| crystal | symmetry | system | method | formation energy [eV] |
|---|---|---|---|---|
| PtCa<sub>2</sub>N<sub>2</sub> | I4/mmm | neutral Ca vacancy (V<sub>Ca</sub>), Ca-rich growth conditions | r²SCAN | 5.11 |
| RuLa<sub>3</sub> | Pnma | neutral La vacancy (V<sub>La</sub>), La-rich growth conditions | r²SCAN | 1.63 |